First-principles data

1. Gd₃BiO₆ [R3̄, #148]: r²SCAN ΔHf -3.06 eV per atom
2. NaAgNi₂V₂O₈ [P1̄, #2]: r2SCAN+rVV10 ΔHf -1.91 eV per atom
3. TiAl2Ge [I4/mmm]: LDA ΔHf -0.42 eV per atom
4. Ca₃Gd₁₀Zr₃S₂₄ [P2/m, #10]: r²SCAN ΔHf -2.12 eV per atom
5. Ba18AgN6F17 [P1]: r2SCANh ΔHf -2.73 eV per atom
6. Th₂Ta₄Al₇ [R3̄m, #166]: r²SCAN ΔHf -0.30 eV per atom
7. Pd₆Ge₂Te [P6̄2m, #189]: r2SCAN+rVV10 ΔHf -0.44 eV per atom
8. NH₄In₄I₅ [P4̄, #81]: r²SCAN ΔHf -0.48 eV per atom
9. LiAuIn₃Pb [Cmcm, #63]: r²SCAN ΔHf -0.21 eV per atom
10. Nb₅Ge₃ [P4mm, #99]: r²SCAN ΔHf -0.28 eV per atom
11. Cs₃Pt₂Cu [R3̄c, #167]: GGA-PBEsol ΔHf 0.12 eV per atom
12. Sc9Al4N6 [Cmcm]: r²SCAN ΔHf -1.48 eV per atom
13. MgPd₃Sb₈ [R3̄, #148]: r²SCAN ΔHf -0.23 eV per atom
14. Mg₂Pt₂Ru₃IrO₁₆ [Imm2, #44]: r²SCAN ΔHf -1.25 eV per atom
15. Ca18HfOsMo4O36 [P-3]: r²SCAN ΔHf -2.90 eV per atom
16. AlRhF₆ [Imma, #74]: r²SCAN ΔHf -2.80 eV per atom
17. K₃Th₄Ir₁₀Si₁₀ [I4/mmm, #139]: r2SCAN+rVV10 ΔHf -0.95 eV per atom
18. CaBiO2Cl [Cmcm]: r2SCAN+rVV10 ΔHf -2.27 eV per atom
19. Rb₂Ti₄O₉ [P6₃/m, #176]: r²SCAN ΔHf -3.06 eV per atom
20. ScFePd₂ [I4/mmm, #139]: r²SCAN ΔHf -0.48 eV per atom
21. TiV₂MoO₁₀ [Pc, #7]: r2SCAN+rVV10 ΔHf -2.56 eV per atom
22. CuMg2AlTe4 [Pc]: r2SCAN+rVV10 ΔHf -0.69 eV per atom
23. HfTe₂ [P6₃mc, #186]: optB86b-vdW ΔHf -0.81 eV per atom
24. LiAc₃MnO₆ [R3̄c, #167]: r2SCAN0 ΔHf -3.10 eV per atom
25. CuSc₃SiS₇ [P6₃, #173]: r²SCAN ΔHf -1.52 eV per atom
26. Ni₂Pt₉CuZn₃Al [P4/mmm, #123]: r²SCAN ΔHf -0.45 eV per atom
27. PaSnGe [Cmcm, #63]: GGA-PBEsol ΔHf -0.39 eV per atom
28. Na₃Sr₂CaIn₃O₉ [C2, #5]: r²SCAN ΔHf -2.26 eV per atom
29. CaMgAl [Imma, #74]: r²SCAN ΔHf -0.21 eV per atom
30. cinnabar-type HgSe [P3121]: r2SCAN+rVV10 ΔHf -0.25 eV per atom; vs measured: HgSe (F-43m): formation enthalpy = -43.3 kJ/mol
31. Ra₂SrTi₂O₇ [I4/mmm, #139]: r²SCAN ΔHf -3.26 eV per atom
32. Sr₁₇O₁₆(O₂) [P6̄m2, #187]: r²SCAN ΔHf -2.76 eV per atom